Computed values

r²SCAN gives the 13 non-hydroxyl O atoms (those within 4 Å of the defect) at interstitial H (charge +1; as a hydroxyl; nearest metals Zn at 2.4 Å, Zn at 2.5 Å, Zn at 2.6 Å, Ga at 2.6 Å and In at 2.6 Å) in non-crystalline InGaZnO4 formed by cooling at 270 kelvin per picosecond (remark: not checked against measurements; a learned potential made the glass; without the cell's charged background, about 0.2 eV higher per unit of positive charge) a mean initial-state ΔEB(O 1s) relative to the same atoms with no defect of 0.06 eV.